Computed values

1. reduced-density amorphous InGaZnO4 (ρ = 4.75 g cm⁻³), O atom (bonded to 1 In and 2 Ga; 2.92 Å from the defect) at interstitial H (charge -1; as H on metal; nearest metals Ga at 1.5 Å, In at 3.0 Å, Ga at 3.2 Å, Ga at 3.4 Å and Ga at 3.5 Å): HSE06 on r²SCAN geometries (remark: such values missed their lab check; a learned potential made the glass; usually not the lowest form at this charge) ¹⁷O quadrupole coupling constant (C_Q) 6.70 MHz
2. amorphous In-Ga oxide (In:Ga = 1:5), O atom (bonded to 3 Ga; 2.72 Å from the defect) at interstitial H (charge -1; as a hydroxyl; nearest metals Ga at 2.4 Å, Ga at 2.7 Å, In at 2.7 Å, Ga at 2.9 Å and Ga at 3.6 Å): HSE06 on r²SCAN geometries (remark: such values missed their lab check; a learned potential made the glass; metals trap two of the electrons, and in HSE06 such forms are almost never as stable as charge +1; includes a lasting rearrangement of the glass) ¹⁷O quadrupole coupling constant (C_Q) 6.05 MHz
3. amorphous In-Ga-Zn oxide (In:Ga:Zn = 2:1:2), O atom (bonded to 3 In at 2.05 to 2.15 Å), defect-free, quenched sample 3: LAK on r²SCAN geometries (remark: such values missed their lab check; a learned potential made the glass) ¹⁷O quadrupole coupling constant (C_Q) 5.28 MHz
4. a-In-Zn-O (cation ratio In:Zn = 5:1), O atom (bonded to 4 In at 2.19 to 2.25 Å), defect-free, quenched sample 2: DFT (r2SCAN) (remark: such values missed their lab check; a learned potential made the glass; the sign means little, as η is near 1) ¹⁷O quadrupole coupling constant (C_Q) -1.40 MHz, η_Q 0.97
5. amorphous 1:2:1 indium-gallium-zinc oxide, O atom (bonded to 2 Ga and 1 Zn at 1.79 to 2.01 Å), defect-free, quenched sample 3: DFT (r2SCAN) (remark: such values missed their lab check; a learned potential made the glass) ¹⁷O quadrupole coupling constant (C_Q) 4.98 MHz, η_Q 0.65
6. a-In-Ga-O (cation ratio In:Ga = 2:1), O atom (bonded to 1 In and 2 Ga at 1.86 to 2.15 Å), defect-free, quenched sample 1: HSE06 on r²SCAN geometries (remark: such values missed their lab check; a learned potential made the glass) ¹⁷O quadrupole coupling constant (C_Q) 5.72 MHz
7. amorphous In-Ga-Zn oxide (In:Ga:Zn = 1:3:2), O atom (bonded to 1 In, 1 Ga and 2 Zn; 2.60 Å from the defect) at an O vacancy holding two H (charge +2; as one H on metal and a hydroxyl; the missing O was bonded to 1 Ga and 3 Zn; nearest metals Ga at 1.7 Å, Zn at 2.1 Å, Zn at 2.2 Å, Zn at 2.7 Å and Ga at 3.0 Å): HSE06 on r²SCAN geometries (remark: such values missed their lab check; a learned potential made the glass; includes a lasting rearrangement of the glass) ¹⁷O quadrupole coupling constant (C_Q) -3.84 MHz
8. amorphous 5:1:6 indium-gallium-zinc oxide, O atom (bonded to 3 In and 1 Ga; to 2 In and 1 Ga without the defect; 3.30 Å from the defect) at interstitial H (charge -1; as a hydroxyl; nearest metals In at 2.6 Å, In at 2.7 Å, In at 2.7 Å, Zn at 2.8 Å and Ga at 2.9 Å): HSE06 on r²SCAN geometries (remark: such values missed their lab check; a learned potential made the glass; metals trap two of the electrons, and in HSE06 such forms are almost never as stable as charge +1; includes a lasting rearrangement of the glass) ¹⁷O quadrupole coupling constant (C_Q) 2.36 MHz
9. amorphous 1:3:6 indium-gallium-zinc oxide, O atom (bonded to 1 In, 1 Ga and 2 Zn; 3.00 Å from the defect) at an O vacancy (charge 0; the missing O was bonded to 1 Ga and 2 Zn; nearest metals Ga at 1.5 Å, Zn at 1.6 Å, Zn at 2.6 Å, Ga at 2.9 Å and Zn at 3.7 Å): LAK on r²SCAN geometries (remark: such values missed their lab check; a learned potential made the glass; includes a lasting rearrangement of the glass) ¹⁷O quadrupole coupling constant (C_Q) 4.19 MHz
10. a-In-Ga-O (cation ratio In:Ga = 1:2), O atom (bonded to 4 In; 3.63 Å from the defect) at interstitial H (charge -1; as H on metal; nearest metals Ga at 1.5 Å, Ga at 2.1 Å, In at 2.8 Å, Ga at 2.8 Å and In at 2.9 Å): DFT (r2SCAN) (remark: such values missed their lab check; a learned potential made the glass; usually not the lowest form at this charge) ¹⁷O quadrupole coupling constant (C_Q) 2.62 MHz, η_Q 0.41
11. amorphous In-Ga-Zn oxide (In:Ga:Zn = 5:1:3), O atom (bonded to 3 In and 1 Zn; 2.99 Å from the defect) at interstitial H (charge +1; as a hydroxyl; nearest metals Zn at 2.3 Å, Zn at 2.6 Å, In at 2.6 Å, In at 2.6 Å and Ga at 2.8 Å): DFT (r2SCAN) (remark: such values missed their lab check; a learned potential made the glass; the sign means little, as η is near 1) ¹⁷O quadrupole coupling constant (C_Q) 1.69 MHz, η_Q 0.95
12. a-In-Ga-O (cation ratio In:Ga = 1:1), O atom (bonded to 3 In and 1 Ga; 3.31 Å from the defect) at an O vacancy holding two H (charge 0; as two H on metals; the missing O was bonded to 1 In and 2 Ga; nearest metals Ga at 1.9 Å, Ga at 2.0 Å, In at 2.2 Å, In at 3.2 Å and Ga at 3.2 Å): DFT (r2SCAN) (remark: such values missed their lab check; a learned potential made the glass) ¹⁷O quadrupole coupling constant (C_Q) -2.11 MHz, η_Q 0.83
13. amorphous In-Ga-Zn oxide (In:Ga:Zn = 1:1:2), O atom (bonded to 2 Ga and 1 Zn; 2.65 Å from the defect) at an O vacancy (charge +2; the missing O was bonded to 2 Ga and 1 Zn; nearest metals Zn at 1.9 Å, Ga at 2.2 Å, Zn at 2.5 Å, Zn at 2.6 Å and Ga at 2.9 Å): HSE06 on r²SCAN geometries (remark: such values missed their lab check; a learned potential made the glass; includes a lasting rearrangement of the glass) ¹⁷O quadrupole coupling constant (C_Q) 4.86 MHz
14. amorphous 4:2:3 indium-gallium-zinc oxide, O atom (bonded to 3 In; 3.11 Å from the defect) at an O vacancy holding one H (charge -1; as H on metal; the missing O was bonded to 1 In, 1 Ga and 1 Zn; nearest metals Zn at 1.8 Å, In at 1.8 Å, In at 2.8 Å, In at 2.9 Å and Ga at 3.1 Å): LAK on r²SCAN geometries (remark: such values missed their lab check; a learned potential made the glass; metals trap two of the electrons, and in HSE06 such forms are almost never as stable as charge +1) ¹⁷O quadrupole coupling constant (C_Q) 3.21 MHz
15. amorphous 1:1:4 indium-gallium-zinc oxide, O atom (bonded to 2 In and 2 Zn; 3.09 Å from the defect) at an O vacancy holding one H (charge -1; as H on metal; the missing O was bonded to 1 In and 2 Zn; nearest metals Zn at 1.9 Å, Zn at 1.9 Å, In at 2.5 Å, Zn at 3.0 Å and Ga at 3.1 Å): LAK on r²SCAN geometries (remark: such values missed their lab check; a learned potential made the glass; metals trap two of the electrons, and in HSE06 such forms are almost never as stable as charge +1; includes a lasting rearrangement of the glass) ¹⁷O quadrupole coupling constant (C_Q) 2.11 MHz
16. a-In-Zn-O (cation ratio In:Zn = 1:1), O atom (bonded to 2 In and 3 Zn at 1.96 to 2.45 Å), defect-free, quenched sample 1: LAK on r²SCAN geometries (remark: such values missed their lab check; a learned potential made the glass) ¹⁷O quadrupole coupling constant (C_Q) 1.23 MHz